Calculated properties

Al4N3P (P3m1), tellurium on the phosphorus site (TeP), 1/4 substitution; PBEsol; DOS near EF (about ±0.4 eV): 0.122 states/eV per atom
CrMn5 (Amm2); PBEsol; ΔHf: 0.05 eV/atom